r²SCAN+rVV10 gives Br8 Mg1 Rb6 in #225 an electron density of states mass of 0.44 m_e, an effective density of conduction states at 300 K of 7.2e+18 per cm³, a distance to the next conduction band of 1.60 eV, a hole mass of 4.5 m_e, a hole density of states mass of 12 m_e and an effective density of valence states at 300 K of 1.1e+21 per cm³.
r²SCAN gives RuCu2Al3 in P4/mmm an interband ε2 (3 eV) of 16 and an interband ε2 (5 eV) of 9.8.